Q: What does DFT-HSE06 give for a Si vacancy defect adjacent to F incorporated on the C sublattice in 4H-SiC (4H, q = +1, S = 1, Si(h) and C(k) sites, approx. Cs point group) (remark: such values missed their lab check; not corrected for spin contamination; values under 150 MHz may be the supercell's)?
A: The electron spin dipole-dipole part of the fine-structure parameter D is 1942 MHz and the absolute value of the rhombic ZFS parameter E (spin-spin part) is 32 MHz.

Task: estimate the binary-encounter-Bethe (BEB) theory on Hartree-Fock orbitals with an ωB97M-V threshold result for gaseous AlCl2(StBu) (name: (tert-butanethiolato)dichloroaluminium) (remark: not checked against measurements).
Answer: total electron impact ionisation cross-section at 70 eV 22.1 Å², total electron impact ionisation cross-section at 100 eV 21.3 Å², total electron impact ionisation cross-section at 200 eV 16.5 Å², total electron impact ionisation cross-section at 500 eV 9.49 Å² and total electron impact ionisation cross-section at 1000 eV 5.70 Å²

Task: estimate the DFT-r2SCAN result for polar o-ZrO$_2$ with 3.12% of the cations replaced by Ba and 1.56% of the O sites left vacant as compensation ((111) layer strained biaxially by -2%, random alloy modelled by a single Zr$_{31}$BaO$_{63}$ SQS, no domain walls, long axis as 1 and polarization direction as 3, fluorite taken as the nonpolar reference) (remark: not checked against measurements).
Answer: elastic tensor component C$_{11}$ 384 GPa, elastic tensor component C$_{22}$ 357 GPa, elastic tensor component C$_{33}$ 354 GPa, elastic tensor component C$_{23}$ 119 GPa, elastic tensor component C$_{13}$ 118 GPa and elastic tensor component C$_{12}$ 151 GPa

Q: What does PBE0-D3(BJ) give for the gas-phase reaction Sn(OEt)2 → Sn(OEt) + OEt (remark: not checked against measurements)?
A: The bond dissociation energy at 298 K (as an enthalpy) is 324.1 kJ mol⁻¹ and the ΔS(298 K, 1 bar) for the reaction is 188 J/(mol K).

Q: What does r2SCAN on r2SCAN+rVV10 geometries give for adsorbed atomic H on Ru(0001), with a quarter layer of O in hcp hollows (2×2) (coverage 0.99 per nm²)?
A: The work function Φ of the adsorbate/substrate system is 5.24 eV.

Q: What does r2SCAN-D4//PBE0-D3(BJ) give for the gas-phase reaction TeCl2 + NH3 → TeCl(NH2) + HCl (remark: not checked against measurements; the saddle lies below the separated products; the barrier from the reactants' complex may be much higher)?
A: The enthalpy of activation at 298 K (one step, relative to separated reactants) is 5.3 kJ mol⁻¹.

Q: What does LAK ΔSCF on r2SCAN geometries give for an O atom (neighbours Ga at 1.87 Å (which has 3 O), Ga at 2.00 Å (5 O), Ga at 2.01 Å (5 O), In at 2.42 Å (6 O); 2.38 Å from the defect) at an O vacancy holding one H (charge +1; as H on metal; the missing O was bonded to 3 Ga; nearest metals Ga at 1.7 Å, Ga at 2.0 Å, Ga at 2.2 Å, Ga at 3.5 Å and Ga at 3.5 Å) in amorphous oxide with a metal composition of In:Ga:Zn = 1:3:2 (remark: not checked against measurements; a learned potential made the glass; without the cell's charged background, about 0.2 eV higher per unit of positive charge)?
A: The O 1s core-level shift (CLS) from the mean O binding energy in the pristine film is 1.15 eV.

Task: estimate the DFT-r2SCAN result for H at the coincidence interface of Mo(110) with N-terminated WC-type TaN(0001) (one solute atom per 1.05 nm², matched at 15:14 surface cells, rotated by 0.4°, TaN strained by 1.4% and -0.7%) (remark: this method missed its lab check; an idealized interface, with no sites tried inside the TaN; the fracture surfaces are metastable).
Answer: free-surface minus interface segregation energy per solute atom (Rice-Wang, negative = embrittling), with the solute on the TaN fracture surface -1.05 eV and change in interfacial work of separation ΔW$_{sep}$ per area, solute on the TaN side after fracture -0.16 J/m²

Task: estimate the RPBE//rev-vdW-DF2 result for the reaction AlH(EtCp)* → Al(EtCp)* + H* on Al/Co-terminated CoAl(110) (remark: this method puts whole depositions too far uphill).
Answer: energy of reaction with all species adsorbed separately -1.52 eV

Q: What does HSE06 on r2SCAN+rVV10 geometries give for polar orthorhombic (Pca21) Hf0.5Zr0.5O2 with Si on 6.25% of the cation sites (clamped to the polar phase's (111) plane at 0% biaxial strain, in its own lowest orientation, one quasi-random Hf15Zr15Si2O64 cell) (remark: not checked against measurements)?
A: The ΔE$_{HOMO}$ relative to the polar Pca2_1 film, aligned at the anions is 0.00 eV and the ΔE$_C$ relative to the polar Pca21 film (aligned at the anions) is 0.00 eV.

Task: estimate the harmonic transition-state theory on optB88-vdW//rev-vdW-DF2 result for cleavage of chlorine from surface-bound AlH(CH$_3$)$_2$Cl, with AlH(CH$_3$)$_2$ and Cl both staying adsorbed, on RuAl(100) terminated by aluminum (remark: the same calculation in rev-vdW-DF2 missed its lab check on barriers).
Answer: log10 of the forward rate coefficient in s⁻¹ at 200 °C 11.7, log10 of the forward rate coefficient in s⁻¹ at 300 °C 11.9, log10 of the forward rate coefficient in s⁻¹ at 400 °C 12.0 and common logarithm of the rate constant of the back reaction in s⁻¹ per site, at 300 °C and unit coverages 11.2

Task: estimate the DFT-r2SCAN result for interstitial O in amorphous In-Ga-Zn oxide (In:Ga:Zn = 4:1:1) (at a site where it rests at charge 0 as a peroxide ion, with O bonded to Ga at 1.89 Å, In at 2.26 Å, and O bonded to Zn at 1.98 Å, In at 2.21 Å, Ga at 2.21 Å, Fermi level at the conduction band minimum, against ½O2) (remark: a learned potential made the glass; not checked against measurements, and a related check on crystals missed; one site in one model).
Answer: formation energy at charge 0 1.07 eV

Q: What does HSE06 on r2SCAN geometries give for an In atom (with a share of the trapped electrons; neighbours O at 2.15 and 2.26 Å; nearest metal Ga at 2.87 Å; 3.63 Å from the defect) at an O vacancy holding one H (charge -1; as H on metal; the missing O was bonded to 3 In; nearest metals In at 1.6 Å, In at 2.1 Å, Ga at 3.1 Å, In at 3.5 Å and In at 3.6 Å) in amorphous indium gallium oxide with an atomic In:Ga ratio of 1:1 (remark: such values missed their lab check, which had only other elements; a learned potential made the glass; it may ionize in a larger cell; metals trap two of the electrons, and in HSE06 such forms are almost never as stable as charge +1)?
A: The ¹¹⁵In quadrupolar coupling constant C_Q is -410 MHz and the η (EFG) is 0.66.

Q: What does PBE0-D3(BJ)//ωB97X-D3(BJ) give for the gas-phase dissociative electron attachment e⁻ + ZrCpCl3 → ZrCpCl2⁻ + Cl (remark: not checked against measurements; a ground state's spin is unsure)?
A: The 0 K thermochemical limit for the reaction is 3.71 eV.

Q: What does harmonic transition-state theory on r2SCAN+rVV10//rev-vdW-DF2 give for the reaction NH* + O* → OH* + N* on Si-terminated C54-TiSi2(111) (remark: the same calculation in rev-vdW-DF2 missed its lab check on barriers)?
A: The log10 of the forward reaction rate per site in s⁻¹ at unit coverages and 200 °C is 7.4, the log10 of the forward reaction rate per site in s⁻¹ at unit coverages and 300 °C is 8.4, the log10 of the forward reaction rate per site in s⁻¹ at unit coverages and 400 °C is 9.1 and the common logarithm of the rate constant of the back reaction in s⁻¹ per site, at 300 °C and unit coverages is 11.3.

Task: estimate the r2SCAN-D4//ωB97X-D3(BJ) result for an intermediate in the gas-phase formation of CoH(SiHCl$_2$)(CO)$_3$ from Co(CO)$_3$ and SiH$_2$Cl$_2$ via oxidative addition (doublet, with both the old and the new bonds, off the path) (remark: not checked against measurements).
Answer: H$_{rel}$ (298 K, separated reactants as zero) -60.9 kJ mol⁻¹

Q: What does r2SCAN + transition-state theory with r2SCAN vibrations give for the Al adatom on Al-terminated L12 Al3Lu(110) (ideal cut, lowest-energy termination) (remark: this method missed its lab check on pure metals' adatoms; this ideal face wouldn't be stable in equilibrium)?
A: The log₁₀(D$_∥$ / cm² s⁻¹) of the defect at 300 °C, parallel to [001] is -10.9.

Task: estimate the PBE0-D3(BJ)//ωB97X-D3(BJ) result for the gas-phase dissociative electron attachment e⁻ + SbF4 → SbF3 + F⁻ (remark: not checked against measurements).
Answer: 0 K thermochemical limit for the reaction -1.56 eV

Q: What does RPBE give for interstitial O at the Σ5 (210)[001] STGB in CaF2-type NiSi$_2$ (1.30 nm² per solute atom) (remark: not checked against measurements; the cut leaves faces that lie above the crystal's plain ones)?
A: The change in ideal work of separation per segregant atom, Rice-Wang thermodynamic model, segregant at its most favourable site on either fracture surface (negative if embrittling) is -1.07 eV.

Task: estimate the transition-state theory on r2SCAN-D4//PBE0-D3(BJ) result for the gas-phase reaction PH2(NCO) → PH + HNCO (remark: not checked against measurements; the products need a change of spin).
Answer: log10 of the HPL rate constant k∞ in s⁻¹ at 200 °C -14.8, log10 of the HPL rate constant k∞ in s⁻¹ at 300 °C -9.8 and log10 of the HPL rate constant k∞ in s⁻¹ at 400 °C -6.3

Task: estimate the RPBE//rev-vdW-DF2 result for an adlayer of MoCp on Mo(110) (simulation cell of 1.12 nm² in the surface plane) (remark: not checked against measurements).
Answer: average formation energy per adsorbate at a coverage of 0.9 nm⁻², relative to bulk Mo and gas-phase CH$_4$ and H$_2$ 6.12 eV, average formation energy per adsorbate at a coverage of 2.7 nm⁻², relative to bulk Mo and gas-phase CH$_4$ and H$_2$ 6.05 eV, average formation energy per adsorbate at a coverage of 3.6 nm⁻², relative to bulk Mo and gas-phase CH$_4$ and H$_2$ 6.21 eV and average formation energy per adsorbate at a coverage of 4.5 nm⁻², relative to bulk Mo and gas-phase CH$_4$ and H$_2$ 6.71 eV

Q: What does DFT-HSE06 give for polar o-ZrO$_2$ with 12.5% of the cations replaced by Cr and 3.12% of the O sites left vacant as compensation (fully relaxed, one Zr$_{28}$Cr$_4$O$_{62}$ special quasirandom structure (SQS), single-domain, x_1 along the long axis and x_3 along P, with P referenced to fluorite) (remark: not checked against measurements)?
A: The piezoelectric modulus e$_{33}$ is -1.04 C m⁻², the piezoelectric modulus e$_{31}$ is -1.17 C m⁻², the piezoelectric modulus e$_{32}$ is -1.32 C m⁻², the piezoelectric modulus e$_{15}$ is -0.14 C m⁻² and the piezoelectric modulus e$_{24}$ is 0.58 C m⁻².

Q: What does PBEsol ΔSCF on r2SCAN+rVV10 geometries give for an O atom (in ClMoO2; bonded to Mo) of reacted MoO2Cl2 (split into ClMoO2 (on Ga and O) and Cl (on Zn)) on clean amorphous InGaZnO$_4$ surface (θ = 0.86 nm⁻²) (remark: not checked against measurements; one small patch, and a learned potential made the glass; other products may be lower; less sure, as electrons probably drifted into a level that the hole pulls down)?
A: The O 1s core-electron binding energy shift (ΔCEBE) relative to O bound to Mo in an isolated MoO$_2$Cl$_2$ molecule is -0.77 eV.

Task: estimate the ωB97M-V//ωB97X-D3(BJ) result for gaseous AlMe2(OMe) (name: methoxodimethylaluminium) (remark: the ion is at best metastable).
Answer: root-mean-square radius of the excess electron's orbital at the optimized anion geometry 2.6 Å

Task: estimate the r2SCAN on HSE06 geometries result for a H interstitial defect adjacent to Mg incorporated on the Si sublattice in β-Si$_3$N$_4$ (charge 0, spin 1/2, about Cs symmetry, nucleus: N with 2 Si at 1.73 to 1.74 Å and 1 Mg at 1.94 Å, with the most spin).
Answer: e²Qq/h (¹⁴N) 4.36 MHz and spin-up minus spin-down electron count in the atom's Voronoi cell 0.658 electrons

Task: estimate the PBE0-D3(BJ) result for gaseous AuMe3(N2).
Answer: d$_{min}$(Au-C), central atom to ligand 2.012 Å, largest Au-C separation between central Au and a ligand C 2.108 Å, d_Au-N (central atom-ligand bond) 2.133 Å, IAO atomic charge at the Au centre 0.99 e and q$_{Bader}$(Au), central atom 0.51 e

Task: estimate the DFT-r2SCAN result for polar o-ZrO$_2$ with 3.12% of the cations replaced by Ca and 1.56% of the O sites left vacant as compensation (epitaxially strained to the (001) plane of the polar phase at +3% biaxial strain, in its own lowest-energy orientation, single Zr$_{31}$CaO$_{63}$ SQS) (remark: not checked against measurements).
Answer: shortest pseudocubic lattice parameter 4.993 Å, intermediate pseudocubic lattice parameter 5.228 Å and largest pseudocubic lattice parameter 5.447 Å

Q: What does scalar-relativistic MP2 give for a free pair of neutral cobalt and mercury atoms (state: lowest found, energy reference: free atoms) (remark: not checked against measurements; far from CCSD(T), as second order isn't enough)?
A: The interatomic potential at 1.6 Å is 12.87 eV.

Task: estimate the HSE06 on r2SCAN geometries result for an In atom (bonded to 5 O; to 6 O without the defect; 3.83 Å from the defect) at interstitial H (charge -1; as H on metal; nearest metals Ga at 1.6 Å, In at 1.9 Å, Ga at 2.7 Å, Zn at 3.1 Å and Ga at 3.2 Å) in amorphous In-Ga-Zn oxide (In:Ga:Zn = 2:2:1) (remark: such values missed their lab check, which had only other elements; a learned potential made the glass; usually not the lowest form at this charge).
Answer: ¹¹⁵In quadrupolar coupling constant C_Q -132 MHz

Task: estimate the RPBE result for ordered Be-for-Si substitution (1 per 16 Si sites) in Si (space group Fd-3m, no. 227) (neutral Si$_{15}$Be supercell, space group F-43m).
Answer: mean a-axis lattice parameter in terms of the host cell 5.459 Å

Task: estimate the DFT-r2SCAN result for a Ga atom (bonded to 4 O; 3.71 Å from the defect) at an O vacancy holding one H (charge +1; as H on metal; the missing O was bonded to 1 In, 2 Ga and 1 Zn; nearest metals Ga at 2.0 Å, Ga at 2.2 Å, Zn at 2.2 Å, In at 2.6 Å and Ga at 2.9 Å) in amorphous In-Ga-Zn oxide (In:Ga:Zn = 2:3:1) (remark: not checked against measurements; a learned potential made the glass; includes a lasting rearrangement of the glass; without the cell's charged background, about 0.2 eV higher per unit of positive charge; with the core hole its sign may differ).
Answer: initial-state Ga 1s core-level shift (CLS) from the mean Ga binding energy in the defect-free film -0.19 eV and initial-state gallium 1s core-electron binding energy minus that of the same atom without the defect -0.04 eV

Task: estimate the DFT-HSE06 result for N incorporated on the O sublattice in A-type La$_2$O$_3$ (site 1a, local environment La: 6, O: 6, mean bond length at the site 2.94 Å) (remark: not checked against measurements).
Answer: ZPL energy for electron capture by the 0 charge state 2.97 eV, Franck–Condon relaxation energy on electron trapping by the 0 charge state 1.00 eV, average phonon energy for electron capture in charge state 0 44 meV, S (Huang–Rhys, lower bound) for e⁻ capture at q = 0 23.0, classical CC-diagram barrier to nonradiative electron trapping by a defect of charge 0 0.97 eV and emission peak energy for radiative electron capture in charge state 0 1.97 eV